Computed values

r2SCAN run on IrSi (Pnma), Cr on Ir's site (remark: not checked against measurements) finished: solution energy of Cr relative to bulk Cr and bulk Ir = 0.97 eV
RPBE on r2SCAN geometries run on TaSi2 (tantalum disilicide) (P6_222), point defect Pd(Ta) (remark: not checked against measurements) finished: solution energy of Pd relative to bulk Pd and bulk Ta = 1.83 eV
rev-vdW-DF2 on r2SCAN+rVV10 geometries run on amorphous-phase GeSe2, one CO2 molecule, at one cell's lowest site, centred 1.73 Å from the nearest atom of the undisturbed glass, closest contact O to Se 3.04 Å (remark: not checked against measurements; a learned potential made the glass; counted from a lower form of the glass) finished: gas insertion energy E_ins (w.r.t. the free gas, negative for binding) = -0.38 eV
optB86b-vdW on r2SCAN geometries run on TiC (titanium carbide) (Fm-3m), point defect Nb(i) (remark: not checked against measurements; it pushes an atom of Ti off its site) finished: heat of solution of Nb from bulk niobium = 7.93 eV
PBEsol on r2SCAN geometries run on NiAl (Pm-3m), Re on Ni's site, rich limits set by the pure elements or spontaneous vacancies, ignoring other compounds (remark: not checked against measurements) finished: Re impurity formation energy in the Ni-rich limit, referenced to bulk Re = 1.51 eV, Re impurity formation energy in the Al-rich limit, referenced to bulk Re = 0.39 eV